Simulation summary

Within DFT (r2SCAN), an In atom (bonded to 6 O; 3.76 Å from the defect) at an O vacancy (charge 0; the missing O was bonded to 3 In; nearest metals In at 1.7 Å, In at 2.3 Å, In at 2.5 Å, In at 3.0 Å and In at 3.2 Å) in amorphous In-Zn oxide (In:Zn = 2:1) (remark: not checked against measurements; a learned potential made the glass; the structure isn't a minimum in HSE06; with the core hole its sign may differ) is found to have an In 1s binding energy shift without final-state effects, relative to the In average in the defect-free film of -0.37 eV and an initial-state indium 1s core-electron binding energy minus that of the same atom without the defect of -0.16 eV.